Simulation summary

- Rb2AuInBr4 (P2/m): DFT-PBEsol harmonic mean of the directional hole effective masses 1.065 m0, VRH shear modulus G 3.98 GPa, Young's modulus (Voigt–Reuss–Hill average) 10.51 GPa, ν_VRH 0.319, longitudinal wave speed c_L in a polycrystal 1.827 km/s
- In3Ga3AlP7 (R3m): DFT-r2SCAN harmonic mean of the directional hole effective masses 0.289 m0